Formula; Space group; Case; Theory; Remark; Highest Γ-point phonon frequency [cm⁻¹]
TiSiO4; Cmmm; fixed SnSiO4 cell; DFT (LDA); without LO-TO splitting; 769
PtCu3Al4; P4/mmm; -; EAM (force field); "doubtful: it relaxed to a cell whose proportions differ from the given one's by over 8%; without LO-TO splitting"; 305
KAlTe2; I4/mcm; -; DFT-PBEsol; without LO-TO splitting; 336
CuSrLaTeO6; F-43m; -; SevenNet-0 (machine-learned potential); without LO-TO splitting; 542